Calculations on LiAgTiF6 (space group P-31c) with HSE06 hybrid DFT yield a calculated electronic band gap of 4.15 eV. Calculations on SbO2 (space group Pnna) with r2SCAN meta-GGA yield a ρ_calc of 6.46 g/cm^3 and an atomization energy per atom of 4.24 eV/atom. Measurements on SbO2 (phase not stated) find a density of 6.64 g/cm³ (artificial, from specific gravity) and a cohesive energy of 4.1853 eV per atom (0 K). Calculations on Pb6IrO12 (space group R-3) with DFT (PBEsol) yield a shear modulus of elasticity of 33 GPa and a Young's modulus E of 92 GPa. With r2SCAN meta-GGA, we obtain for Mn24Ni5 (space group C2) a mean atomic volume of 13.4 A^3/atom. With r2SCAN meta-GGA, we obtain for Zr4AlN2(10-11) surface (space group P6_3/mmc) a vacuum work function of 3.59 eV. With HSE06 hybrid DFT, we obtain for DyAsTe (space group Pnma) (remark: 4f levels left out) a calculated Eg^dir of 0.66 eV and a calculated fundamental gap including spin–orbit effects of 0.55 eV. With the free ion's multiplets, we obtain for PrBi7Zr6O24 (space group P1) an effective magnetic moment of the free f ion at room temperature of 3.6 μ_B. With r2SCAN meta-GGA, we obtain for the (201) surface of Th2ScGa2 (space group P4/mbm) a γ_surf of 1.34 J m⁻². With r2SCAN+rVV10, we obtain for Y5Al2Sn (space group I4/mcm) a formation enthalpy of -0.55 eV/atom. With the single-layer tool (HSE06, on r2SCAN+rVV10's structure), we obtain for tellurobismuthite (Bi2Te3) a free-standing single-layer band gap calculated with the HSE06 hybrid functional of 1.49 eV. Calculations on Ti4TaIr (space group C2/m) with r2SCAN meta-GGA yield a ρ_calc of 9.59 g/cm^3, an energy relative to competing phases of 20 meV atom⁻¹, an atomization energy per atom of 6.03 eV/atom and a total DOS at the Fermi energy of 1.08 per eV per atom. Calculations on Dy3NTe3 (space group P2_1/c) with r2SCAN+rVV10 (remark: 4f moments left out) yield a net magnetization of 0.00 Bohr magnetons per atom. With r2SCAN meta-GGA, we obtain for BaSr2(PO4)2 (space group R-3m) a ρ_calc of 4.81 g/cm^3, an energy relative to competing phases of 13 meV atom⁻¹ and an atomization energy per atom of 5.85 eV/atom. Calculations on the (100) surface of HfSiO4 (space group I41/amd) with DD-RSH-CAM, as a correction to r2SCAN+rVV10 yield a DD-RSH-CAM ionization potential of 10.19 eV and a depth of the DD-RSH-CAM conduction band minimum below the vacuum level of 1.19 eV. Calculations on Lu2Se (space group P6_3/mmc) with r2SCAN meta-GGA yield a shear modulus of elasticity of 45 GPa and a Young's modulus E of 111 GPa. With G0W0@r2SCAN, we obtain for K2Se2O7 (space group C2/c) (gap: G0W0, wavelength: 589, thickness: 500) a calculated Eg (G0W0, target gap for shifting the spectrum) of 7.02 eV.